Calculated properties

Q: What does HSE06 give for Ce<sub>2</sub>Si<sub>7</sub>(110) surface (No. 65) (11.4-Å-thick slab)?
A: The computed band gap is 0.00 eV.

Q: What does HISS give for a thin film exposing the (111) face of Ir<sub>3</sub>Rh (around 9 angstroms thick, outermost rhodium swapped out for zirconium)?
A: The computed band gap is 0.00 eV.

Q: What does HSE06 give for Rb<sub>4</sub>SbAsSn<sub>2</sub>H<sub>2</sub> (No. 6)?
A: The computed band gap is 0.93 eV.

Q: What does HSE06 give for InMnVF<sub>6</sub>(11-20) surface (No. 149) (11.0-Å-thick slab) (remark: doubtful: the cells may differ in a second way, such as a distortion that only some of them made, so their differences needn't come from the stated change)?
A: The computed band gap is 3.04 eV.

Q: What does HSE06 give for the (100) surface of RbNaSe (P4/nmm) (9.6 Å film)?
A: The computed band gap is 2.50 eV.

Task: estimate the rev-vdW-DF2 result for MoOI4 (I4/m).
Answer: computed band gap 0.00 eV

Q: What does BEEF-vdW give for MgScGa(001) surface (No. 62) (8.3-Å-thick slab)?
A: The computed band gap is 0.00 eV.

Task: estimate the rVV10 result for Mg<sub>5</sub>Cu(10-10) surface (No. 189) (13.8-Å-thick slab).
Answer: computed band gap 0.00 eV

Task: estimate the HSE06 result for CaSn<sub>2</sub>S<sub>5</sub>(010) surface (No. 2) (12.8-Å-thick slab).
Answer: computed band gap 1.79 eV

Q: What does HSE06 give for ScIrCoSn(110) surface (No. 216) (6.7-Å-thick slab)?
A: The computed band gap is 0.00 eV.

Q: What does HSE06 give for Mg<sub>2</sub>Cd<sub>2</sub>S<sub>3</sub>Te (No. 160)?
A: The computed band gap is 1.39 eV.

Q: What does HSE06 give for Sc<sub>6</sub>Rh<sub>5</sub>Ge(001) surface (No. 71) (13.7-Å-thick slab)?
A: The computed band gap is 0.00 eV.

Q: What does r2SCAN+SOC give for Ir4Mg2CdSi (Fmm2)?
A: The computed band gap is 0.00 eV.

Task: estimate the HSE06 result for MgYRh<sub>4</sub>Sb<sub>2</sub>(11-20) surface (No. 166) (6.7-Å-thick slab).
Answer: computed band gap 0.00 eV

Task: estimate the HSEsol result for MgSn<sub>3</sub>O<sub>4</sub> (No. 12).
Answer: computed band gap 1.68 eV

Q: What does LDA give for a thin film exposing the (10-10) face of MgAl<sub>2</sub>B<sub>6</sub> (~14 Å thick ({11-20} of the parent hexagonal lattice), outermost Al replaced by In)?
A: The computed band gap is 0.00 eV.

Task: estimate the SG4 result for Cu<sub>5</sub>Ge(100) surface (No. 12) (7.6-Å-thick slab).
Answer: computed band gap 0.00 eV

Q: What does HSE06 give for TaWN<sub>2</sub>(11-20) surface (No. 156) (4.5-Å-thick slab) (remark: doubtful: the cells may differ in a second way, such as a distortion that only some of them made, so their differences needn't come from the stated change)?
A: The computed band gap is 0.00 eV.

Task: estimate the r2SCAN+rVV10 result for a two-dimensional structure of ordered MoS<sub>1.5</sub>Te<sub>0.5</sub> (No. 26) (3 monolayers).
Answer: computed band gap 0.00 eV

Q: What does PBEsol+DMFT give for Ru<sub>2</sub>CoAl<sub>2</sub>(001) surface (No. 139) (21.1-Å-thick slab)?
A: The computed band gap is 0.00 eV.

Task: estimate the HSE03 result for rock-salt ZnO(110) surface (No. 225) (7.6-Å-thick slab).
Answer: computed band gap 0.89 eV
When bulk ZnO (P63mc) is measured, the band gap is 3.34 eV.

Task: estimate the PBEsol+SOC result for Ti<sub>2</sub>Fe<sub>3</sub>Pt<sub>4</sub> (No. 12).
Answer: computed band gap 0.00 eV

Q: What does HSEsol give for Sc<sub>2</sub>ZrCo<sub>3</sub>(110) surface (No. 123) (8.8-Å-thick slab)?
A: The computed band gap is 0.00 eV.

Task: estimate the r2SCAN result for Sr2AuN (P21/m).
Answer: computed band gap 0.00 eV